[r2SCAN+rVV10] ordered Hg₀.₅Cd₀.₅Te (P3m1), (11-20)-oriented surface, top layer HgCdTe₂, then HgCdTe₂, from the bulk band edges: valence band maximum below the vacuum level = 5.16 eV
[HSE06] Ba1 Bi6 O20 P4 (P-1), (0 0 1)-oriented surface, top layer Bi, then O, from the bulk band edges: valence band maximum below the vacuum level = 6.70 eV
[HSE06] Ga2 In1 N3 (Cmc2₁), (1 0 0)-oriented surface, top layer N, then Ga, from the bulk band edges: valence band maximum below the vacuum level = 6.66 eV
[r²SCAN] SrHfO3 (Cmcm), (110) surface, ending in 2 O over O, from the bulk band edges: valence band maximum below the vacuum level = 6.44 eV